First-principles data

Within r2SCAN+rVV10, C6H4CuN5 in P-1, No. 2 is found to have a nearest neighbours (C–H) of 1.08 Å, a nearest neighbours (C–N) of 1.33 Å, a nearest neighbours (N–N) of 1.33 Å, a nearest neighbours (C–C) of 1.38 Å and a nearest neighbours (Cu–N) of 1.98 Å.

Within r2SCAN meta-GGA, Ho2Co12P7 in P-6 is found to have a nearest neighbours (Co–P) of 2.11 Å and a nearest neighbours (Ho–P) of 2.80 Å.

dimanganese nitride in C2/m, No. 12 was studied in r2SCAN meta-GGA, where its nearest neighbours (Mn–N) equals 1.97 Å.

Au4Cu3Mn in Pmma, No. 51 was studied in r2SCAN meta-GGA, where its nearest neighbours (Cu–Au) equals 2.68 Å and its nearest neighbours (Mn–Au) equals 2.73 Å.

Within r2SCAN+rVV10, C30H22Co2N4O10 in P-1, No. 2 is found to have a nearest neighbours (H–O) of 0.97 Å, a nearest neighbours (H–C) of 1.08 Å, a nearest neighbours (C–O) of 1.24 Å, a nearest neighbours (N–C) of 1.33 Å, a nearest neighbours (C–C) of 1.38 Å and a nearest neighbours (N–Co) of 2.03 Å.

MoRu3V4 in Pmmm, No. 47 was studied in r2SCAN meta-GGA, where its nearest neighbours (V–Ru) equals 2.56 Å and its nearest neighbours (V–Mo) equals 2.58 Å.

Within r2SCAN+rVV10, C3H3KN10O2 in P-1 is found to have a nearest neighbours (O–H) of 0.98 Å, a nearest neighbours (N–H) of 1.02 Å, a nearest neighbours (N–N) of 1.13 Å, a nearest neighbours (O–N) of 1.29 Å, a nearest neighbours (C–N) of 1.33 Å and a nearest neighbours (K–O) of 2.80 Å.

Within r2SCAN meta-GGA, Ir5Rh7 in Cmmm, No. 65 is found to have a nearest neighbours (Rh–Rh) of 2.68 Å, a nearest neighbours (Ir–Ir) of 2.69 Å and a nearest neighbours (Rh–Ir) of 2.69 Å.